Simulation summary

| Formula | Symmetry | Functional | Result |
|---|---|---|---|
| hexagonal SrCoO3 | - | r2SCAN+U | Co 3d electron count per atom (filled states) 6.9; centroid of the occupied Co 3d PDOS (E_VBM = 0) -3.77 eV; O 2p electron count per atom (filled states) 5.0; centroid of the occupied O 2p PDOS (E_VBM = 0) -2.70 eV |
| C2H12FN6O3P | Cm, no. 8 | r2SCAN+rVV10 | C 2p electron count per atom (filled states) 1.8; centroid of the occupied C 2p PDOS (E_VBM = 0) -6.12 eV; H 1s electron count per atom (filled states) 0.5; centroid of the occupied H 1s PDOS (E_VBM = 0) -7.41 eV; P 3p electron count per atom (filled states) 1.1; centroid of the occupied P 3p PDOS (E_VBM = 0) -4.84 eV |
| Y2SnF8 | C2/m, no. 12 | r2SCAN | Y 4d electron count per atom (filled states) 0.9; centroid of the occupied Y 4d PDOS (E_VBM = 0) -4.78 eV; Sn 5s electron count per atom (filled states) 1.9; centroid of the occupied Sn 5s PDOS (E_VBM = 0) -3.17 eV; Sn 5p electron count per atom (filled states) 0.7; centroid of the occupied Sn 5p PDOS (E_VBM = 0) -4.70 eV |
| Ca6Ag2N | P21/c, no. 14 | r2SCAN | Ag 4d electron count per atom (filled states) 9.9; DOS-weighted average of E − E_F over occupied Ag 4d states -5.07 eV; N 2p electron count per atom (filled states) 5.0; DOS-weighted average of E − E_F over occupied N 2p states -2.75 eV |
| Ba2ScUO6 | Fm-3m, no. 225 | r2SCAN+U | U 5f electron count per atom (filled states) 2.6; centroid of the occupied U 5f PDOS (E_VBM = 0) -1.67 eV; O 2p electron count per atom (filled states) 4.9; centroid of the occupied O 2p PDOS (E_VBM = 0) -2.90 eV |
| Zr3Ga2 | P4/mbm, no. 127 | r2SCAN | Zr 4d electron count per atom (filled states) 3.0; DOS-weighted average of E − E_F over occupied Zr 4d states -1.25 eV; Ga 4s electron count per atom (filled states) 1.1; DOS-weighted average of E − E_F over occupied Ga 4s states -6.42 eV; Ga 4p electron count per atom (filled states) 2.4; DOS-weighted average of E − E_F over occupied Ga 4p states -1.97 eV |
| C14H16AuS6 | P-1, no. 2 | r2SCAN+rVV10 | Au 5d electron count per atom (filled states) 9.1; DOS-weighted average of E − E_F over occupied Au 5d states -5.52 eV; C 2p electron count per atom (filled states) 3.2; H 1s electron count per atom (filled states) 0.7; DOS-weighted average of E − E_F over occupied H 1s states -5.84 eV; S 3p electron count per atom (filled states) 4.1 |
| V2Cr2C3 | C2/m | r2SCAN | V 3d electron count per atom (filled states) 3.8; DOS-weighted average of E − E_F over occupied V 3d states -3.41 eV; Cr 3d electron count per atom (filled states) 5.0; DOS-weighted average of E − E_F over occupied Cr 3d states -2.83 eV; C 2p electron count per atom (filled states) 3.3; DOS-weighted average of E − E_F over occupied C 2p states -4.81 eV |
| CsNaTiSe3 | Cmcm, no. 63 | r2SCAN+rVV10 | Cs 5p electron count per atom (filled states) 6.0; centroid of the occupied Cs 5p PDOS (E_VBM = 0) -7.93 eV; Ti 3d electron count per atom (filled states) 2.6; centroid of the occupied Ti 3d PDOS (E_VBM = 0) -2.03 eV; Se 4p electron count per atom (filled states) 4.9; centroid of the occupied Se 4p PDOS (E_VBM = 0) -1.75 eV |
| Pd6In2Sb | P-62m, no. 189 | r2SCAN | Sb 5s electron count per atom (filled states) 1.5; DOS-weighted average of E − E_F over occupied Sb 5s states -10.21 eV; Sb 5p electron count per atom (filled states) 3.2; DOS-weighted average of E − E_F over occupied Sb 5p states -4.51 eV |
| CaYPd2Si4 | Amm2, no. 38 | r2SCAN | Y 4d electron count per atom (filled states) 2.1; DOS-weighted average of E − E_F over occupied Y 4d states -2.66 eV; Pd 4d electron count per atom (filled states) 9.3; DOS-weighted average of E − E_F over occupied Pd 4d states -4.42 eV; Si 3p electron count per atom (filled states) 3.0; DOS-weighted average of E − E_F over occupied Si 3p states -3.55 eV |
| Na2PbInCl5 | Cmc21, no. 36 | r2SCAN+rVV10 | Pb 6s electron count per atom (filled states) 2.0; centroid of the occupied Pb 6s PDOS (E_VBM = 0) -6.53 eV; Pb 6p electron count per atom (filled states) 1.3; In 5s electron count per atom (filled states) 1.9; centroid of the occupied In 5s PDOS (E_VBM = 0) -2.06 eV; In 5p electron count per atom (filled states) 0.8 |
| HfPt4Zn2In | P4/mmm, no. 123 | r2SCAN | Hf 5d electron count per atom (filled states) 3.1; DOS-weighted average of E − E_F over occupied Hf 5d states -3.68 eV; Pt 5d electron count per atom (filled states) 9.1; DOS-weighted average of E − E_F over occupied Pt 5d states -3.75 eV; Zn 3d electron count per atom (filled states) 10; DOS-weighted average of E − E_F over occupied Zn 3d states -7.68 eV |
| YMgPt2Ge2 | P-3m1 | r2SCAN | Y 4d electron count per atom (filled states) 2.0; DOS-weighted average of E − E_F over occupied Y 4d states -2.84 eV; Pt 5d electron count per atom (filled states) 9.1; DOS-weighted average of E − E_F over occupied Pt 5d states -3.81 eV; Ge 4s electron count per atom (filled states) 1.5; DOS-weighted average of E − E_F over occupied Ge 4s states -9.38 eV |
| Ca3Al2Si2 | Immm, no. 71 | r2SCAN | Al 3p electron count per atom (filled states) 2.6; DOS-weighted average of E − E_F over occupied Al 3p states -2.87 eV; Si 3p electron count per atom (filled states) 3.8; DOS-weighted average of E − E_F over occupied Si 3p states -2.25 eV |
| Pd4Cu5As | C2/m, no. 12 | r2SCAN | As 4p electron count per atom (filled states) 3.6; DOS-weighted average of E − E_F over occupied As 4p states -5.09 eV |
| C10H10Cl2CoN2O2 | C2/c, no. 15 | r2SCAN+rVV10 | C 2p electron count per atom (filled states) 2.6; centroid of the occupied C 2p PDOS (E_VBM = 0) -5.90 eV; O 2p electron count per atom (filled states) 4.8; centroid of the occupied O 2p PDOS (E_VBM = 0) -4.55 eV; Cl 3p electron count per atom (filled states) 5.7; centroid of the occupied Cl 3p PDOS (E_VBM = 0) -2.84 eV |
| Sr2Ir2Zn3Ga | Cm, no. 8 | r2SCAN | Ga 4p electron count per atom (filled states) 2.6; DOS-weighted average of E − E_F over occupied Ga 4p states -2.96 eV |
| C9H18N4O5 | P21, no. 4 | r2SCAN+rVV10 | C 2p electron count per atom (filled states) 2.6; centroid of the occupied C 2p PDOS (E_VBM = 0) -5.50 eV; H 1s electron count per atom (filled states) 0.6; centroid of the occupied H 1s PDOS (E_VBM = 0) -6.51 eV; O 2p electron count per atom (filled states) 4.8; centroid of the occupied O 2p PDOS (E_VBM = 0) -3.84 eV |
| La3Rh4Si4 | Immm | r2SCAN | Si 3p electron count per atom (filled states) 2.8; DOS-weighted average of E − E_F over occupied Si 3p states -3.21 eV |
| CrRh6Zn5 | Cmmm | r2SCAN | Cr 3d electron count per atom (filled states) 4.8; DOS-weighted average of E − E_F over occupied Cr 3d states -2.09 eV; Rh 4d electron count per atom (filled states) 8.6; DOS-weighted average of E − E_F over occupied Rh 4d states -2.19 eV; Zn 3d electron count per atom (filled states) 10; DOS-weighted average of E − E_F over occupied Zn 3d states -6.78 eV |
| Cs6AuI2Br3 | C2/m, no. 12 | r2SCAN+rVV10 | Br 4p electron count per atom (filled states) 5.8; centroid of the occupied Br 4p PDOS (E_VBM = 0) -1.33 eV |
| Sn2P3O10 | P21/m, no. 11 | r2SCAN | O 2p electron count per atom (filled states) 4.9; DOS-weighted average of E − E_F over occupied O 2p states -5.12 eV |
| La4RhZn3 | P4/mmm, no. 123 | r2SCAN | La 5d electron count per atom (filled states) 2.5; DOS-weighted average of E − E_F over occupied La 5d states -1.76 eV; La 4f electron count per atom (filled states) 0.2; DOS-weighted average of E − E_F over occupied La 4f states -1.21 eV; Rh 4d electron count per atom (filled states) 8.4; DOS-weighted average of E − E_F over occupied Rh 4d states -2.21 eV |
| Zr2V12P7 | P-6, no. 174 | r2SCAN | Zr 4d electron count per atom (filled states) 3.2; DOS-weighted average of E − E_F over occupied Zr 4d states -3.04 eV; V 3d electron count per atom (filled states) 4.1; DOS-weighted average of E − E_F over occupied V 3d states -2.20 eV; P 3p electron count per atom (filled states) 3.7; DOS-weighted average of E − E_F over occupied P 3p states -5.03 eV |
| La2MgAu4Si3 | P-4m2 | r2SCAN | Si 3p electron count per atom (filled states) 3.2; DOS-weighted average of E − E_F over occupied Si 3p states -3.37 eV |
| YMn6As4 | P-6m2 | r2SCAN | Y 4d electron count per atom (filled states) 2.2; Mn 3d electron count per atom (filled states) 5.6; DOS-weighted average of E − E_F over occupied Mn 3d states -3.18 eV; As 4s electron count per atom (filled states) 1.6; DOS-weighted average of E − E_F over occupied As 4s states -12.06 eV; As 4p electron count per atom (filled states) 4.2 |
| La3Mg4Ge4 | Immm, no. 71 | r2SCAN | Ge 4p electron count per atom (filled states) 3.6; DOS-weighted average of E − E_F over occupied Ge 4p states -2.46 eV |
| Hf3NiAl2N | Fd-3m, no. 227 | r2SCAN | N 2p electron count per atom (filled states) 4.0; DOS-weighted average of E − E_F over occupied N 2p states -5.37 eV |
| Y8Sn5Sb | I-4 | r2SCAN | Sb 5s electron count per atom (filled states) 1.5; DOS-weighted average of E − E_F over occupied Sb 5s states -10.00 eV; Sb 5p electron count per atom (filled states) 3.8; DOS-weighted average of E − E_F over occupied Sb 5p states -3.15 eV |
| C2H3N3O4SZn | P-1 | r2SCAN+rVV10 | Zn 3d electron count per atom (filled states) 10; centroid of the occupied Zn 3d PDOS (E_VBM = 0) -4.09 eV; C 2p electron count per atom (filled states) 2.5; centroid of the occupied C 2p PDOS (E_VBM = 0) -5.40 eV; O 2p electron count per atom (filled states) 5.0; centroid of the occupied O 2p PDOS (E_VBM = 0) -2.75 eV |
| In3Ga11 | Immm, no. 71 | r2SCAN | Ga 4p electron count per atom (filled states) 1.9; DOS-weighted average of E − E_F over occupied Ga 4p states -4.01 eV |